First-principles data

Within PBEsol with spin–orbit coupling + Landauer transport, the Sn impurity in a Σ5(001) twist boundary of FCC Ir (substitutional solute on the Ir site, 2.71 atoms nm⁻²) (remark: the same calculation in r2SCAN missed its lab check on pure metals' clean boundaries; may not be converged) is found to have an impurity-induced excess boundary resistance (resistance × area) of 0.275 fΩ m², a specific resistance (resistance × area) of 0.887 fΩ m², a mean electron reflectivity of 63.0 % and an area-normalized Landauer conductance of 0.7108 ×10¹⁵ S/m².
Within r2SCAN, an O atom (bonded to 3 In and 1 Zn; 3.24 Å from the defect) at interstitial H (charge +1; as a hydroxyl; nearest metals Zn at 2.4 Å, In at 2.5 Å, Zn at 2.7 Å, In at 2.8 Å and Ga at 2.8 Å) in a-InGaZnO (In:Ga:Zn = 3:1:2) (remark: not checked against measurements; a learned potential made the glass; without the cell's charged background, about 0.2 eV higher per unit of positive charge; with the core hole its sign may differ) is found to have an initial-state ΔBE(O 1s) vs. the O mean in the defect-free film of 0.35 eV and an O 1s BE shift (initial state only, same atom, defective minus pristine) of 0.30 eV.
Ti(CH3)Cp2 adsorbed on N/Ti-terminated TiN(100) was studied in rev-vdW-DF2, where its nearest-neighbour Ti_ads–N_surf distance equals 2.02 angstrom, its shortest Ti(adsorbate)–Ti(surface) bond length equals 2.83 angstrom, its nearest-neighbour C_ads–Ti_surf distance equals 2.40 angstrom, its nearest-neighbour H_ads–Ti_surf distance equals 2.13 angstrom, its d_max(Ti-C) within the adsorbate equals 2.42 angstrom and its r(Ti–H) within the adsorbate equals 1.98 angstrom.
A Ga atom (bonded to 5 O; to 4 O without the defect; 3.68 Å from the defect) at an O vacancy (charge +2; the missing O was bonded to 2 Ga and 1 Zn; nearest metals Ga at 1.9 Å, Ga at 2.1 Å, Zn at 2.5 Å, Ga at 3.4 Å and Ga at 3.5 Å) in amorphous Ga-Zn-O with Ga:Zn = 2:1 was studied in LAK on r2SCAN geometries (remark: such values missed their lab check; a learned potential made the glass; the sign means little, as η is near 1), where its C_Q(⁷¹Ga) equals 17.2 MHz.
Within optB88-vdW on rev-vdW-DF2 geometries, an ordered monolayer of the phosphonic acid C6H7O3P (R-PO(OH)2 → RPO3H* + H*, R = phenyl, H* on a surface anion) on bare GaN(10-10) (remark: this kind of calculation missed its lab check; at one density or more, protons moved, so the layer isn't quite the equation's product) is found to have a molecular areal density of lowest energy per molecule (candidates 2.43, 3.04 and 4.06) of 3.04 molecules/nm².
A nearest-neighbor Ti_Al–C_N pair in wurtzite AlN in P6_3mc (q = -1, point group Cs) was studied in RPBE at r2SCAN's lattice, where its ⟨d(C–Al)⟩ over 3 Al neighbors of the defect C equals 1.906 angstrom.
Within r2SCAN+rVV10, the reaction O-SiHMe2* + NH3 → O-SiMe2(NH2)* + H2 (co-reactant's ligand exchange; following O-H* + SiH2Me2 → O-SiHMe2* + H2; the grafted Si is bonded to one O of the surface) on (101) surface of α-cristobalite SiO2 with 4.9 Q³ silanols per nm² (simulation box cross-sectional area: 1.63 nm2) (remark: charges from the smooth valence density) is found to have a Bader charge Q_B (reacting O, TS) of -1.48 e, a Bader charge Q_B (reacting Si, TS) of 2.92 e and a Bader charge Q_B (reacting N, TS) of -1.53 e.
Within LDA, perovskite BaTiO3 with 4 K for Ba and 4 Ta for Ti per 8 formula units (one SQS realization, stress-free, space group Cc, pseudocubic lattice axes a ≤ b ≤ c, monodomain at 0 K, mechanically clamped) (remark: the same calculation in r2SCAN+rVV10 missed its lab check; the cell is polar, so this may be a frozen ferroelectric's response) is found to have an orientationally averaged static dielectric constant of 85.7, an a-axis static dielectric constant of 107, a b-axis static dielectric constant of 75.0 and a static k value in the c direction of 75.0.